First-principles data

zinc-blende GaSb (F-43m), Ga migration by the vacancy mechanism, charge: 3, path: the easiest | r2SCAN+rVV10 on a learned potential's paths | migration barrier E<sub>m</sub> 1.50 eV
TiSi<sub>2</sub> (titanium silicide) (Fddd), Va<sub>Ti</sub>-mediated Ga<sub>Ti</sub> diffusion, C54 | r2SCAN | migration barrier E<sub>m</sub> in the [1 0 -1] direction 3.68 eV | energy of the highest-lying transition state in which the impurity atom moves 2.35 eV | upper bound on the 3D migration barrier 4.05 eV
TiO2, Cu migration by the interstitial mechanism, anatase, charge +2, unpaired electrons: 1 | CCSD(T) embedded in RPA+ (remark: this method missed its lab check) | migration energy for three-dimensional diffusion 1.03 eV
BN (F-43m), Al migration by the vacancy mechanism, zinc-blende, on B's site, paired with a vacancy of B, charge -3 | r2SCAN | migration barrier in all three dimensions 3.34 eV | energy of the highest-lying transition state in which the impurity atom moves 0.57 eV
InP (indium phosphide) (F-43m), Mn diffusing interstitially, zinc-blende, q=+2, unpaired electrons: 5 | HSE06 | migration barrier in all three dimensions 0.98 eV
GaP (gallium phosphide), As diffusing interstitially, zinc-blende, q=+1 | RPA+ on r2SCAN's orbitals | migration energy for three-dimensional diffusion 0.83 eV
MoS<sub>2</sub> (molybdenum sulfide) (P6<sub>3</sub>/mmc), Sn diffusing interstitially, bulk 2H, q=0, unpaired electrons: 2 | r2SCAN (remark: r2SCAN's barrier changed by -0.24 eV from the smaller supercell to the larger, so it may not be converged in the cell's size; In r2SCAN, at the lowest form, 2.0 electrons are in levels that lie above the host's conduction edge or under 0.15 eV below it, so they may be the host's, and the defect may not hold this charge there; In r2SCAN, at the highest saddle, 1.0 electrons are in levels that lie above the host's conduction edge or under 0.15 eV below it, so they may be the host's, and the defect may not hold this charge there; If the spin changes on the way, to 0 unpaired electrons, the barrier in r2SCAN could be as low as 0.82 eV) | 2D migration barrier in the (0 0 1) plane 0.97 eV
GaAs (gallium arsenide), P diffusing interstitially, zinc-blende, q=-1 | RPA+ on HSE06's orbitals | migration energy for three-dimensional diffusion 0.90 eV